First-principles data

OH-terminated α-cristobalite SiO2(101) with 4.9 single Si-OH groups per nm², band of the bend of OH bonded to Si (mixed with the Si-O stretch of OH bonded to Si; motion of the slab's own bonds; the 2nd highest in wavenumber of 3 such; one mode per cell) at the reacting site before the step Ge-O-H* + Hf(NMe2)4 → Ge-O-Hf(NMe2)3* + HNMe2 (earlier: GeCl4 binds at O-H and loses Cl as HCl, then H2O replaces the grafted group's Cl with OH, releasing HCl (three times)), 1.6 nm² supercell
functional: DFT-PBEsol
remark: not checked against measurements; rough, from few k-points
infrared intensity (per cell, summed over both in-plane directions): 50 km/mol